Computed values

The (001) surface of stishovite (SiO2) [No. 136] (d_slab = 4.0 Å) was studied in PBE, where its E_surf equals 2.87 J m-2. Experimentally, SiO2 (amorphous, fused silica) has a mean surface energy of 0.3 J/m² (approximate, solid-vapour).

The (001) surface of VPtNi [No. 15] (d_slab = 10.7 Å) was studied in AM05 (remark: doubtful: it includes the strain energy of another functional's geometry), where its E_surf equals 2.33 J m-2.

Within PET-MAD-S 1.6 (machine-learned potential), NbMo2 [No. 69] (remark: without LO-TO splitting) is found to have a highest phonon wavenumber at q = 0 (without LO–TO splitting) of 209 1/cm.

CdZn2In2O6 [No. 160] was studied in MACE-MPA-0+D3(BJ) (machine-learned potential), where its E_form equals -1.54 eV/atom.

Within PBE+D3(BJ), a nanosheet of SnZnTe2 [No. 160] (number of layers: 1) (remark: doubtful) is found to have an ionisation energy of 5.60 eV.

GeSb2Se4 [R3m] was studied in r2SCAN (remark: doubtful: it includes the strain energy of another functional's geometry), where its E_form equals -0.22 eV/atom.

Within HSE06, SnGeSiN4 [P21/m] is found to have a calculated largest spacing between adjacent energy levels near the Fermi level of 3.379 eV and a calculated energy of the lowest unoccupied state relative to the highest occupied state of 3.379 eV.

Within r2SCAN, a Ge_P center (site 2 of 3) in In5AlP4As2 [No. 8] (1 of 12 replaced) (remark: doubtful) is found to have a substitutional energy of 1.75 eV.

Within PBEsol, the (11-20) surface of SrCaF4 [R-3m] (7.9 Å film) is found to have an E_surf of 0.56 J m-2.

Within PBE, the (11-20) surface of Ga2AlSb3 [No. 156] (d_slab = 4.4 Å) is found to have an ionisation energy of 4.92 eV.

Within r2SCAN, O substituting for N (site 2 of 3) in Hf3Zr2N5 [C2/m] (1 in 15) is found to have a density of states N(E) averaged over approximately EF ± 0.4 eV of 0.307 states/eV per atom.

Within r2SCAN, SrPtSb [No. 187] (biaxially strained by +0.75% in the ordered crystal's own (0001) plane) is found to have a density of states N(E) averaged over approximately EF ± 0.4 eV of 0.458 states/eV per atom.

A sheet of Mo2SSe3 [P2/m] (3 layers) was studied in HSE06@PBE (remark: doubtful), where its conduction band minimum below the vacuum level equals 3.61 eV.

The (0001) surface of beta-Ge3N4 (d_slab = 4.7 Å) was studied in r2SCAN, where its E_surf equals 2.37 J m-2.

Within PBEsol, the (100) surface of α-CdSO4 (d_slab = 13.2 Å) (remark: doubtful: it includes the strain energy of another functional's geometry) is found to have an E_surf of 0.39 J m-2.

An As_Te center (site 1 of 2) in Cu2CdGeTe4 [No. 5] (1-in-20 doping, with +0.75% equibiaxial strain parallel to (110)) was studied in PBEsol (remark: doubtful: it includes the strain energy of another functional's geometry), where its substitutional energy equals 0.66 eV.